First-principles data

Within r²SCAN, cubic AlW [No. 227] is found to have a cell length a of 6.222 angstrom, a D_calc of 11.63 g/cm3, a ⟨d_NN⟩ of 2.694 angstrom and a minimum interatomic distance of 2.694 angstrom. monoclinic Ta2TiMgO8 [No. 5] was studied in r²SCAN, where its cell length a equals 6.601 angstrom, its lattice parameter b equals 10.51 angstrom and its unit-cell edge length c equals 4.842 angstrom. Within r²SCAN, K on the La site (next to 2 S, 1 Sn and 3 Te) in triclinic Sn2La6Te3S [No. 2] (1 in 18) is found to have a cell length a of 4.582 angstrom, a lattice parameter b of 9.175 angstrom, a unit-cell edge length c of 10.26 angstrom, an avg. dopant–NN distance (6 neighbors) of 3.363 angstrom and a ΔV_atom/V_atom of 1.127 %. tetragonal CuTiHf [No. 123] was studied in r²SCAN, where its cell length a equals 3.066 angstrom, its unit-cell edge length c equals 10.77 angstrom, its D_calc equals 9.511 g/cm3, its ⟨d_NN⟩ equals 2.758 angstrom and its minimum interatomic distance equals 2.699 angstrom.